DFT results

At the PBE level, TaWSiGe [Pmm2] (1 + 1 superlattice) shows an avg. distance from Ta to its 6 NNs of 2.675 Å.